Calculated properties

Within DFT-PBEsol, the (100) surface plane of MgGa2GeN4 (No. 121) (6.9 Å thick) is found to have a WF of 5.87 eV. The (11-20) surface plane of Mg2Pd4AuBi (No. 166) (4.5 Å thick) was studied in hybrid DFT (HSE06), where its WF equals 4.16 eV. The (110) surface plane of Zr8N3O2 (No. 12) (11.0 Å thick) was studied in HISS, where its WF equals 3.01 eV. The (101) surface plane of Hf4SiP (No. 124) (8.1 Å thick) was studied in DFT-PBEsol, where its WF equals 3.50 eV. Within mBEEF, the (110) surface plane of YPd2Sn (No. 225) (7.1 Å thick) is found to have a WF of 3.70 eV. The (100) surface plane of HfPtPd2 (No. 139) (7.9 Å thick) was studied in DFT (r2SCAN), where its WF equals 4.33 eV. Within DFT (LDA), the (100) surface plane of YMnFeSi2 (No. 119) (5.8 Å thick) is found to have a WF of 3.87 eV. The (11-20) surface plane of Ir3Si2 (No. 164) (7.9 Å thick) was studied in DFT (r2SCAN), where its WF equals 5.11 eV. Within HSEsol, a (110) film of RhCu4Al5 (about 9 Å thick ({310} on the underlying cubic axes), with Ag for the outermost Cu) is found to have a WF of 4.16 eV. Within DFT (LDA), the (100) surface plane of SrPdAuSn2 (No. 129) (9.3 Å thick) is found to have a WF of 3.90 eV. Within SG4, the (100) surface plane of Au2Zn3 (No. 43) (9.2 Å thick) is found to have a WF of 4.60 eV. Within hybrid DFT (HSE06), a (001) film of CaIn2Ir4Sn4 (about 14 Å thick (on the ordered crystal's own axes), with Si for the outermost Sn) is found to have a WF of 4.88 eV. Within HSE12s, the (010) surface plane of NbW3Mo6 (No. 11) (4.4 Å thick) is found to have a WF of 4.52 eV. Within SOGGA, the (001) surface plane of Zr2In (No. 12) (20.7 Å thick) is found to have a WF of 3.67 eV. Within HISS, the (10-10) surface of Ti6SnSb2 (P-62m) (18.6 Å film) is found to have a WF of 3.78 eV. The (010) surface plane of CuSbSe (No. 62) (10.2 Å thick) was studied in DFT (LDA), where its WF equals 5.00 eV. Within DFT-PBEsol, a (100) slab of BaPdSn3 (thickness of about 10 Å, with substitution of the outermost Pd by Ni) is found to have a WF of 3.74 eV. Within DFT-PBEsol, the (110) surface of Ga2AsSb (I-42d) (6.3 Å film) is found to have a WF of 4.83 eV. The (100) surface of Au6AgIn3 (P21/m) (8.2 Å film) was studied in DFT (r2SCAN), where its WF equals 4.29 eV. Within vdW-DF-cx, the (100) surface of CaScSe2 (P4/nmm) (6.0 Å film) is found to have a WF of 2.65 eV. The (110) surface plane of Sc2PdAu (No. 123) (4.7 Å thick) was studied in r²SCAN+SOC, where its WF equals 3.54 eV. The (10-10) surface plane of Ti3Al (trititanium aluminide) (No. 194) (4.9 Å thick) was studied in MGGAC, where its WF equals 3.74 eV. Within r²SCAN+SOC, the (100) surface plane of Zr8Au (No. 139) (4.8 Å thick) is found to have a WF of 3.35 eV. Within BLYP, the (110) surface plane of ScPdCuSn (No. 216) (6.8 Å thick) is found to have a WF of 3.49 eV.